Computed values

Task: estimate the DFT-r2SCAN result for a neutral missing N atom in Hf2TiInN (No. 123) (simulation box of 30 atoms) (remark: doubtful: the moment doesn't fit the electron count, so bands are partly filled on this k-mesh).
Answer: total spin moment per cell 1.326 μ_B and highest spin magnetic moment among all atomic sites 0.632 μ_B

Q: What does MGGAC give for Ba2SnBi2 (No. 71)?
A: The density of electronic states g(E) within roughly 0.2 eV on either side of the Fermi level is 0.344 states/eV per atom.

Task: estimate the MACE-MPA-0 (machine-learned potential) result for CaYAgTe3 (No. 63).
Answer: volume 29.8 Å3/atom

Q: What does DFT-HSE06 give for the (11-20) facet of CaAu2AgAl2 (No. 164) (8.9 Å thick) (remark: doubtful: it includes the strain energy of another functional's geometry)?
A: The surface energy is 1.02 J/m².

Task: estimate the DFT (LDA) result for an atomically thin sheet of Ge2Si10H3.
Answer: ionisation energy 4.57 eV

Task: estimate the MACE-MPA-0 (machine-learned potential) result for a neutral missing Ti atom in CrTiHfN3 (No. 156) (24-atom supercell, referenced to the pure elements) (remark: not the ground state).
Answer: formation energy E_f 3.18 eV

Q: What does DFT-r2SCAN give for a neutral Co antisite on the Pu site in PuCo2Si2 (No. 69) (simulation box of 30 atoms)?
A: The density of electronic states g(E) within roughly 0.4 eV on either side of the Fermi level is 0.727 states/eV per atom, the electron spin polarization in an energy window around EF is 11.19 %, the total spin moment per cell is 3.839 μ_B and the highest spin magnetic moment among all atomic sites is 4.889 μ_B.

Q: What does DFT (LDA) give for Ag substituting for Ti in Ti2GaN (P63/mmc) (1 in 16) (remark: doubtful: it includes the strain energy of another functional's geometry)?
A: The energy of substitution is 3.73 eV.

Task: estimate the DFT-r2SCAN result for the (0 1 0) facet of FeAuSb4 (No. 14) (9.6 Å thick).
Answer: density of electronic states g(E) within roughly 0.2 eV on either side of the Fermi level 0.348 states/eV per atom

Task: estimate the DFT-HSE06 result for the (0 1 0) facet of HfW3C4 (No. 12) (4.7 Å thick).
Answer: work function Φ 4.44 eV

Task: estimate the PET-OMat-S (machine-learned potential) result for Ba2SrAl2As4 (No. 12).
Answer: formation energy per atom -0.93 eV/atom

Q: What does DFT-HSE06 give for the (100) surface of BaAgSeF (P4/nmm) (6.5 Å film)?
A: The surface energy is 0.59 J/m².